First-principles data

Within ωB97M-V/SMD//B3LYP-D4, the aqueous cleavage of the Ti-O bond of Ti(OH)2F-OTi(OH)3 (a cluster model of TiO2) by OH⁻ (3 further explicit waters, etchant at 1 mol/L, hydrolysis) (remark: this method missed its lab check; the metal has fewer neighbors than in many solids, so may react far more easily than its film; the metal may hold too few waters; ωB97M-V's barriers on metals are below measured ones; forms with a further bridge, which can be much lower, were left out) is found to have a gas-phase electronic part of the Gibbs energy barrier at 25 °C of 45.9 kJ/mol, a continuum solvation part of the Gibbs energy barrier at 25 °C of -2.0 kJ/mol, a zero-point part of the Gibbs energy barrier at 25 °C of -5.2 kJ/mol, a thermal enthalpy part of the Gibbs energy barrier at 25 °C of -1.7 kJ/mol and an entropic (-TΔS) part of the Gibbs energy barrier at 25 °C of 4.0 kJ/mol.

An In atom (bonded to 6 O at 2.06 to 2.38 Å) in amorphous mixed oxide of indium, gallium and zinc in the atomic proportions 2:1:2 (defect-free, melt-quenched sample 1) was studied in LAK on r²SCAN geometries (remark: such values missed their lab check, which had only other elements; a learned potential made the glass), where its quadrupole coupling C_Q of ¹¹⁵In equals -277 MHz.

Within ωB97M-V/SMD//B3LYP-D4, the aqueous reaction SiF$_3$-CH$_3$ + H2O (Si–C cleavage, low-k organosilicate cluster model) (in pure water, 4 extra waters treated explicitly, associative pathway other than the most favorable one found) (remark: this method missed its lab check) is found to have a Gibbs energy barrier at 25 °C (largest rise from the reactants or any minimum reached first) of 154.5 kJ/mol.

Within hybrid DFT (HSE06), La on Zr's site in monoclinic ZrO2 [P21/c] (in its lowest form at each charge) (remark: not checked against measurements) is found to have a change in formation energy at a hydrostatic volume change of -1.5% (charge -1, Fermi level at the valence band top) of 255 meV, a change in formation energy at a hydrostatic volume change of +1.5% (charge -1, Fermi level at the valence band top) of -265 meV, a change in formation energy at +2% biaxial strain in the (001) plane (charge -1, Fermi level at the valence band top) of -510 meV, a change in formation energy at -1% strain under uniaxial stress along [100] (charge -1, Fermi level at the valence band top) of 104 meV and a change in formation energy at +1% strain under uniaxial stress along [100] (charge -1, Fermi level at the valence band top) of -113 meV.

Within binary-encounter-Bethe (BEB) theory on Hartree-Fock orbitals with an ωB97M-V threshold, gaseous IrBr(CO) (name: bromo(carbonyl)iridium) (remark: not checked against measurements; Hartree-Fock's electronic state may differ from DFT's) is found to have a total electron-impact ionization cross section at 70 eV of 12.0 Å², a total electron-impact ionization cross section at 100 eV of 11.7 Å², a total electron-impact ionization cross section at 200 eV of 9.36 Å², a total electron-impact ionization cross section at 500 eV of 5.57 Å² and a total electron-impact ionization cross section at 1000 eV of 3.40 Å².

Within HSE06 ΔSCF on r²SCAN geometries, a Ga atom (neighbours O at 1.80, 1.83, 1.86 and 1.87 Å; nearest metal Zn at 2.92 Å; 2.41 Å from the defect) at interstitial H (charge +1; as a hydroxyl; nearest metals Ga at 2.4 Å, In at 2.7 Å, Ga at 2.8 Å, Zn at 2.9 Å and Ga at 2.9 Å) in reduced-density amorphous InGaZnO$_4$ (ρ = 5.53 g cm⁻³) (remark: not checked against measurements; a learned potential made the glass; without the cell's charged background, about 0.2 eV higher per unit of positive charge) is found to have a core-level Ga 2p binding-energy shift (relative to its element's mean in the defect-free film) of 0.32 eV.

Within PBE0-D3(BJ)//ωB97X-D3(BJ), the gas-phase dissociative ionization e⁻ + SiH3(iBu) → SiH3⁺ + iBu + 2 e⁻ (remark: not checked against measurements) is found to have a thermochemical threshold energy at 0 K of 11.68 eV.

Within HSE06-D3(BJ)//r²SCAN+rVV10, the etch step (*Si)2(*SiF)GeF + H(g) → (*Si)(*SiF)GeHF + *Si• (H• breaking the Ge-Si back bond, from the Ge side) on Si0.5Ge0.5(100)-(2×1), with one F on each dimer atom (at a site where one Ge atom starts bonded to F at 1.74, Si at 2.40, Si at 2.41, Si at 2.46 Å, 1.22 nm² cell) (remark: not checked against measurements; one random arrangement of the alloy; other bonds change too) is found to have a reaction energy (from the separated reactants to the product) of -1.32 eV.

The band of the N-C stretch of CH3 bonded to N (mixed with the C-C stretch of CH3 bonded to C; the lower in wavenumber of 2 such; 2 modes per cell) at the reacting site before the step O-H* + O-Hf(NEtMe)3* → (O)2Hf(NEtMe)2* + HNEtMe (earlier: Hf(NEtMe)4 binds at O-H and loses NEtMe as HNEtMe) on amorphous SiO2 with 4.1 OH per nm² (1.5 nm² cell) was studied in DFT-PBEsol (remark: one small patch, and a learned potential made the glass), where its mean length of the stretching bonds equals 1.454 Å.

Within optB88-vdW//rev-vdW-DF2, adsorbed CNH$_2$ on Al-terminated θ-CuAl$_2$(001) (remark: the same calculation in rev-vdW-DF2 missed its lab check) is found to have a formation energy (against CH4(g), NH3(g) and H2(g)) of 1.62 eV.

Within transition-state theory on optB88-vdW//r²SCAN+rVV10 (no better than guessing on published processes), the initial uptake of dicarbonyl(methylcyclopentadienyl)(nitrosyl)molybdenum with no inhibitor on amorphous Si3N4 with 4.3 NH2 and 4.3 NH per nm² versus amorphous SiO2 with 4.1 OH per nm² (precursor at 10 Pa) (remark: r2SCAN+rVV10 missed its lab check on sticking probabilities; first steps on ideal surfaces, not a film's selectivity; one patch of a glass that a learned potential made; the limits are for a further step that takes 1 s or no time; the slab has a lower form; this approach missed its lab check on selectivity) is found to have a lower limit of log10 of the uptake rate on Si3N4 over that on SiO2 (150 °C) of -9.8 and a upper limit of log10 of the uptake rate on Si3N4 over that on SiO2 (150 °C) of 1.3.

Rh$_{i}$ in diamond cubic silicon (total magnetic moment 2 μB for q = +1 and 1 μB for q = 0) was studied in HISS (remark: such values missed their lab check), where its vertical emission energy if radiative (electron capture at charge +1) equals 1.03 eV, its vertical photoionization energy (electron release from charge 0) equals 1.15 eV, its vertical emission energy if radiative (hole capture at charge 0) equals 0.27 eV and its vertical photoionization energy (hole release from charge +1) equals 0.39 eV.

the exchange reaction H$_2$O$_2$ + [B(OH)$_4$]⁻ ⇌ H$_2$O + [B(HO$_2$)(OH)$_3$]⁻ in aq. solution (ligand, in any protonation state: peroxide) was studied in ωB97M-V/SMD//B3LYP-D4 with 12 explicit outer waters plus a DLPNO-CCSD(T) correction found without them (remark: not checked against measurements, and ωB97M-V/SMD's mean absolute error on binding constants is 1.8 log units), where its log10 of the equilibrium constant at 25 °C equals 0.8.

Within r²SCAN+rVV10, wurtzite AlN with Y on 16.7% of the cation sites ((0001) film at +1% biaxial strain, one quasi-random Al40Y8N48 cell, single domain) (remark: not checked against measurements) is found to have an elastic constant C11 of 306 GPa, an elastic constant C12 of 130 GPa, an elastic constant C13 of 115 GPa, an elastic constant C33 of 274 GPa and an elastic constant C44 of 101 GPa.

the gas-phase dissociation WF5(NEtMe) → WF5 + NEtMe was studied in B2GP-PLYP-D3(BJ)//ωB97X-D3(BJ) (remark: not checked against measurements), where its bond dissociation energy at 0 K equals 3.34 eV.

the gas-phase reaction Rh(Me-amd)3 → Rh(Me-amd)2 + Me-amd (Me-amd: N,N'-dimethylacetamidinato) was studied in a collision-limit estimate on PBE0-D3(BJ) (remark: not checked against measurements), where its log10 of an upper bound on the high-pressure rate constant in s⁻¹ (200 °C) equals -4.8, its log10 of an upper bound on the high-pressure rate constant in s⁻¹ (300 °C) equals -0.2 and its log10 of an upper bound on the high-pressure rate constant in s⁻¹ (400 °C) equals 2.9.

Within HISS, a Si dangling bond (backed by three Si, a centre of the Pb family) near the interface of SiO$_2$ on biaxially strained Si$_{0.75}$Ge$_{0.25}$(110) (in-plane lattice constant of Si) (0.9 Å into the Si0.75Ge0.25 from interface 1, total charge 0, reaction: Si• + HCl → Si-Cl + H) (remark: one path at one site in one model; the released atom ends up bonded, not free; not checked against measurements) is found to have a forward barrier of 0.31 eV.

Slip by 1/6[11$\bar{2}$] on the (111) plane in indium arsenide (InAs) [F$\bar{4}$3m] (glide set, p = 2×10²⁰ cm⁻³) was studied in DFT (r2SCAN) (remark: not checked against measurements), where its unstable stacking fault energy (relaxed only along the normal) equals 986 mJ/m², its fraction of the slip at the energy's maximum (relaxed only along the normal) equals 0.5, its greatest restoring stress (relaxed only along the normal) equals 12.61 GPa and its fault energy after the whole slip (relaxed only along the normal) equals 28.7 mJ/m².

CH$_2$CCH* -> CHCCH* + H* on PtSi(011) with Si termination, in the b < a < c setting was studied in optB88-vdW//rev-vdW-DF2 (remark: the same calculation in rev-vdW-DF2 missed its lab check), where its activation barrier from the adsorbed reactant equals 1.06 eV.

MoSi2 [I4/mmm] (C11b structure, in shear on (010) along [100], other stresses relaxed) was studied in DFT (r2SCAN), where its strain normal to the plane (at 1.4% shear strain) equals 0.0 %, its strain normal to the plane (at 3.5% shear strain) equals 0.1 %, its strain normal to the plane (at 7% shear strain) equals 0.4 %, its strain normal to the plane (at 10.5% shear strain) equals 1.0 % and its strain normal to the plane (at 14% shear strain) equals 1.7 %.

Within RPBE ΔSCF on r²SCAN+rVV10 geometries, a surface Si atom (bonded to 3 Co and 2 Si, and to C of the adsorbate; level with the adsorbate-free surface's top heavy atom) beside intact adsorbed hexafluoroacetylacetone (enol) on bare CoSi$_2$(111) slab whose topmost trilayer is Si–Co–Si (adsorbed at an areal density of 0.91/nm²) (remark: its lab check passed, but had no case like this) is found to have a core-level Si 2p3/2 binding energy (from the Fermi level, calibrated to one measured line) of 99.39 eV and a core-level Si 2p3/2 binding-energy shift (relative to the substrate's own line) of -0.11 eV.

the gas-phase dissociative ionization e⁻ + CH2=NH → CH2 + NH⁺ + 2 e⁻ (parent molecule: methanimine) was studied in B2GP-PLYP-D3(BJ)//ωB97X-D3(BJ) (remark: this method's mean absolute error is over its lab check's limit; a ground state's spin is unsure), where its thermochemical threshold energy at 0 K equals 20.12 eV.

A surface Al atom (bonded to 3 O, and to Br of the adsorbate; 0.4 Å above the adsorbate-free surface's top heavy atom; one of 3 alike) beside reacted SiBr4 (split into Br3Si (on Al and O) and Br (on Al)) on Al$_2$O$_3$(0001) (α phase, clean surface) (adsorbed at an areal density of 0.73/nm²) was studied in HSE06 ΔSCF on r²SCAN+rVV10 geometries (remark: its lab check passed, but had no case like this; its calibration, in a metal, may not carry over; other products may be lower), where its core-level Al 2p3/2 binding energy (from the vacuum level of the adsorbate-free surface, calibrated to one measured line) equals 79.15 eV.

Within DFT (r2SCAN), the hcp Ru (10$\bar{1}$1)[1$\bar{2}$10] symmetrical tilt grain boundary containing Ti (on Ru sites, solute coverage 1.52 atoms/nm²) is found to have a shortest Ti-Ru distance of 2.62 Å, a Bader charge of the Ti solute of 1.47 e and an expansion normal to the boundary, relative to the clean one of 0.02 Å.